Calculated properties

r²SCAN run on FeNiPt in Cm finished: mean Bader effective charge Q_B of Fe = 0.66 e, mean Bader effective charge Q_B of Ni = 0.14 e, mean Bader effective charge Q_B of Pt = -0.81 e
r²SCAN run on Au₅SiSb in P4/mmm finished: mean Bader effective charge Q_B of Au = -0.30 e, mean Bader effective charge Q_B of Si = 0.94 e, mean Bader effective charge Q_B of Sb = 0.58 e
r2SCAN+rVV10 run on PbMgI4 in C2/m finished: mean Bader effective charge Q_B of Pb = 0.98 e, mean Bader effective charge Q_B of Mg = 1.68 e, mean Bader effective charge Q_B of I = -0.67 e
r²SCAN run on ScRhSi in Pnma finished: mean Bader effective charge Q_B of Sc = 1.61 e, mean Bader effective charge Q_B of Rh = -1.41 e, mean Bader effective charge Q_B of Si = -0.20 e
r2SCAN+U run on BaYCo₄O₇ in Cc finished: mean Bader effective charge Q_B of Ba = 1.59 e, mean Bader effective charge Q_B of Y = 2.25 e, mean Bader effective charge Q_B of Co = 1.36 e, mean Bader effective charge Q_B of O = -1.33 e
r2SCAN+U run on Sr₂FeO₄ in P2₁/c finished: mean Bader effective charge Q_B of Sr = 1.62 e, mean Bader effective charge Q_B of Fe = 1.75 e, mean Bader effective charge Q_B of O = -1.25 e
r2SCAN+U+rVV10 run on CuNi5Br12 in C2/m finished: mean Bader effective charge Q_B of Cu = 0.84 e, mean Bader effective charge Q_B of Ni = 1.01 e, mean Bader effective charge Q_B of Br = -0.49 e
r2SCAN+U run on Na4NpO5 in I4/m finished: mean Bader effective charge Q_B of Na = 0.87 e, mean Bader effective charge Q_B of Np = 2.73 e, mean Bader effective charge Q_B of O = -1.24 e